[r2SCAN] RbK2ScV2O8 [P-3m1]: field gradient Vzz (Rb) = -3.99 ×10²¹ V/m², field gradient's asymmetry (Rb) = 0.00, quadrupole coupling size (Rb) = 12.9 MHz, highest NQR line (Rb) = 6.43 MHz, field gradient Vzz (K) = 0.095 ×10²¹ V/m², field gradient's asymmetry (K) = 0.00
[r2SCAN] MgTaIr2 [Pmmm]: mean interband ε2 from 800 to 2500 nm = 17
[r2SCAN] PtNi3Si4 [Pmm2]: states at Fermi level with spin-orbit coupling = 0.25 per eV per atom, cohesive energy with spin-orbit coupling = 5.10 eV/atom
[r²SCAN+rVV10] Na2N2H18B12 [P-3m1]: computed band gap = 5.65 eV
[r2SCAN] Pd6Mg5P [Cmmm]: electrons per atom (filled shells, Pd 4d) = 9.6, band centre from the Fermi level (filled shells, Pd 4d) = -3.33 eV, electrons per atom (filled shells, P 3p) = 3.9, band centre from the Fermi level (filled shells, P 3p) = -4.48 eV
[r2SCAN] BiZnAu6 [P4/mmm]: nearest neighbours (Au–Au) = 2.84 Å, nearest neighbours (Au–Zn) = 2.84 Å, nearest neighbours (Au–Bi) = 2.94 Å
[r2SCAN] Co2VGe [P63/mmc]: magnetic moment = 0.00 μB/atom
[r2SCAN] Mn2NbTi2 [Cmcm]: magnetisation = 0.044 T, spin polarisation at Fermi level = -18 %
[r2SCAN] SnPtSr2 [P2_1/m]: mean Bader basin volume (Sr) = 22.3 Å³, mean Bader basin volume (Pt) = 39.7 Å³, mean Bader basin volume (Sn) = 42.1 Å³
[r2SCAN] Ir2USi2 [I4/mmm], 193Ir nuclear gamma resonance (NGR) spectrum: isomer shift against Ir metal (Ir) = -0.05 mm/s
[r²SCAN+U] Cu2MnTi3P6O24 [P1]: site moments (Mn) = 3.34 μB
[r²SCAN+rVV10] Li2TlYBr6 [R3]: electron mass (in the ab plane) = 6.3 m_e, electron mass (along c) = 6.2 m_e
[r²SCAN+rVV10] BaSb2O4 [C2/m]: elastic constant (C46) = -1.0 GPa
[r2SCAN] Co9Mg2Sc [R-3m]: density = 6.61 g/cm³
[r2SCAN] Mo3MnB4 [Pmm2]: mean Bader basin volume (Mo) = 12.5 Å³, mean Bader basin volume (Mn) = 9.3 Å³, mean Bader basin volume (B) = 8.1 Å³
[r2SCAN] SnSb4O12 [I4/mmm]: nearest neighbours (Sb–O) = 1.93 Å, nearest neighbours (Sn–O) = 2.23 Å